Calculated properties

Ta3NiSi4 in Pm by PW91 (remark: doubtful: it includes the strain energy of another functional's geometry) -> formation energy -0.29 eV/atom